DFT results

| compound | space group | functional | elastic constant (C11) [GPa] | elastic constant (C12) [GPa] | elastic constant (C13) [GPa] | elastic constant (C22) [GPa] | elastic constant (C23) [GPa] | elastic constant (C33) [GPa] |
|---|---|---|---|---|---|---|---|---|
| Ga6MgCa5 | Immm, no. 71 | r2SCAN | 84.1 | 23.5 | 12.2 | 92.2 | 25.4 | 97.0 |